## cubic TmYAg2 intermetallic (Fm-3m, no. 225), -1.5% biaxial strain in the (111) plane
GGA-PBE results
volume: 23.8 Å³/atom

## tetragonal BaCaMn2Bi4 intermetallic (P4mm, no. 99), +2% biaxial strain in the (100) plane
WC results
remark: not the ground state
spin polarisation near the Fermi level: -19.74 %
largest spin moment on one atom: 3.770 μB